First-principles data

With r2SCAN+rVV10, we obtain for a shorted capacitor of polar (Pca21) Hf0.5Zr0.5O2 (001) between Mo(110) electrodes (8 cation planes thick, ordered alloy, bcc Mo strained to fit the film, abrupt single-domain model, polarization counted from cubic fluorite, polarized from bottom to top, with one added O atom between cation planes 4 and 5 from the bottom, one per 79 Å², neutral cell) (remark: not checked against measurements) an E_f of the added O vs. O2 at 0 K (uncorrected) of 1.34 eV, a Bader electron transfer from the defect to the bottom electrode atoms of 0.00, a number of electrons accepted from the defect by the atoms of the top electrode itself, from Bader charge analysis of 0.00 and a Bader charge of the added O of -0.70 e.